Sn3TeSeI2 [Cm] was studied in PBEsol (remark: doubtful), where its direction-averaged optical dielectric constant equals 16.61 and its orientationally averaged refractive index in the long-wavelength limit equals 4.076.
Within r2SCAN+D3(BJ)-ATM, GaInO8V2 [C2/m, #12] is found to have a direction-averaged optical dielectric constant of 4.020 and an orientationally averaged refractive index in the long-wavelength limit of 2.005.
Within r2SCAN, Sc4SeS5 [Pm] is found to have a direction-averaged optical dielectric constant of 6.711 and an orientationally averaged refractive index in the long-wavelength limit of 2.591.
Within r2SCAN, CaP2Si [I-42d, #122] is found to have a direction-averaged optical dielectric constant of 8.641 and an orientationally averaged refractive index in the long-wavelength limit of 2.939.
Within PBEsol, GeI6InSb [P312, #149] (remark: doubtful) is found to have a direction-averaged optical dielectric constant of 8.091 and an orientationally averaged refractive index in the long-wavelength limit of 2.844.
I3In2Na [Immm, #71] (-1.5% biaxial strain in the (010) plane) was studied in r2SCAN, where its direction-averaged optical dielectric constant equals 5.631 and its orientationally averaged refractive index in the long-wavelength limit equals 2.373.
Within r2SCAN, Ga2S3 [R-3, #148] (remark: doubtful) is found to have a direction-averaged optical dielectric constant of 8.783 and an orientationally averaged refractive index in the long-wavelength limit of 2.963. Experimentally, Ga2S3 (γ, F-43m) has an electronic permittivity of 5.8 (298 K, infrared reflectivity).
Within PBEsol, InSSe2Y [Cc, #9] (remark: doubtful) is found to have a direction-averaged optical dielectric constant of 9.197 and an orientationally averaged refractive index in the long-wavelength limit of 3.033.
Within r2SCAN+D3(BJ)-ATM, Cl3HRb4 [Cmmm, #65] (at 6 GPa) is found to have a direction-averaged optical dielectric constant of 2.565 and an orientationally averaged refractive index in the long-wavelength limit of 1.601.
Within r2SCAN+D3(BJ)-ATM, Al5C3N [P63mc, #186] is found to have a direction-averaged optical dielectric constant of 6.477 and an orientationally averaged refractive index in the long-wavelength limit of 2.545.
Ba2GeSe6Si [C2, #5] was studied in PBEsol (remark: doubtful), where its direction-averaged optical dielectric constant equals 7.119 and its orientationally averaged refractive index in the long-wavelength limit equals 2.668.
B3Ca5FO9 [Cm, #8] (-1.5% uniaxial strain along [010]) was studied in r2SCAN+D3(BJ), where its direction-averaged optical dielectric constant equals 2.793 and its orientationally averaged refractive index in the long-wavelength limit equals 1.671.
Within PBEsol, Cd4TaNbN6 [C2] (remark: doubtful) is found to have a direction-averaged optical dielectric constant of 8.765 and an orientationally averaged refractive index in the long-wavelength limit of 2.961.
MgO8Zn7 [P3m1, #156] (+1.5% biaxial strain in the (0001) plane) was studied in PBEsol (remark: doubtful), where its direction-averaged optical dielectric constant equals 4.772 and its orientationally averaged refractive index in the long-wavelength limit equals 2.185.
double perovskite Ba2O6ScTa was studied in PBEsol, where its direction-averaged optical dielectric constant equals 5.009, its orientationally averaged refractive index in the long-wavelength limit equals 2.238 and its signed birefringence (nε − nω) equals 0.000.
Within r2SCAN, CsK3O6Pb4 [R3, #146] is found to have a direction-averaged optical dielectric constant of 4.486, an orientationally averaged refractive index in the long-wavelength limit of 2.118 and a signed birefringence (nε − nω) of -0.008.
K2S4SnSr [I-42m, #121] (-4.5% biaxial strain in the (001) plane, other dimensions held) was studied in HLE16, where its direction-averaged optical dielectric constant equals 3.915, its orientationally averaged refractive index in the long-wavelength limit equals 1.979 and its signed birefringence (nε − nω) equals 0.091.
Within PBEsol, Li2MgSe2SnTe2 [C2, #5] (remark: doubtful) is found to have a direction-averaged optical dielectric constant of 6.668 and an orientationally averaged refractive index in the long-wavelength limit of 2.582.
scheelite-type O4ScV [I41/a, #88] was studied in r2SCAN+D3(BJ)-ATM, where its direction-averaged optical dielectric constant equals 5.529, its orientationally averaged refractive index in the long-wavelength limit equals 2.351 and its signed birefringence (nε − nω) equals -0.165.
Within PBEsol, AsBeCs [P-6m2, #187] (remark: doubtful) is found to have a direction-averaged optical dielectric constant of 7.796 and an orientationally averaged refractive index in the long-wavelength limit of 2.792.
Al2BGaP4 [R3m, #160] (-1.2% biaxial strain in the (0001) plane) was studied in PBEsol (remark: doubtful), where its direction-averaged optical dielectric constant equals 9.660 and its orientationally averaged refractive index in the long-wavelength limit equals 3.108.
Within r2SCAN+D3(BJ)-ATM, AgBr3INa3 [Cm, #8] is found to have a direction-averaged optical dielectric constant of 2.651 and an orientationally averaged refractive index in the long-wavelength limit of 1.628.
F2Sr2Te2Zn [P-4m2, #115] (+3.6% biaxial strain in the (100) plane) was studied in PBEsol (remark: doubtful), where its direction-averaged optical dielectric constant equals 5.810 and its orientationally averaged refractive index in the long-wavelength limit equals 2.410.
Within PBEsol, CaSSe2Sr2 [C2/c, #15] is found to have a direction-averaged optical dielectric constant of 5.363 and an orientationally averaged refractive index in the long-wavelength limit of 2.316.